Computed values

| Crystal | Space group | System | Functional | Remark | Result |
|---|---|---|---|---|---|
| TiAl₂ | Cmmm | disorder due to antisite defects, long-range order parameter 0.74, where 1 is ordered and 0 random | r2SCAN on PBEsol geometries | run without spin, though such a defect may be magnetic | electronic density of states at the Fermi energy, N(E_F) 0.55 states/(eV atom); ΔE per atom with respect to the ideal crystal 0.114 eV/atom |
| molybdenum | Im-3m | isolated 2.23 nm thick (110) slab, 10 atomic layers | PBEsol + non-self-consistent spin-orbit coupling on rescaled r2SCAN geometries | - | electronic density of states at the Fermi energy, N(E_F) 0.700 states/(eV atom) |
| ditantalum nitride | P-3m1 | randomly distributed W_Ta substitutional defects, 12.1 per 100 lattice sites, or 18% of the Ta sites | r2SCAN on PBEsol geometries | a cell changed shape, which a film might not allow | electronic density of states at the Fermi energy, N(E_F) 0.44 states/(eV atom) |
| tantalum mononitride | P-6m2 | random distribution of tantalum vacancies, 2.9 per 100 lattice sites, or 6% of the Ta sites | r2SCAN on PBEsol geometries | - | electronic density of states at the Fermi energy, N(E_F) 0.15 states/(eV atom) |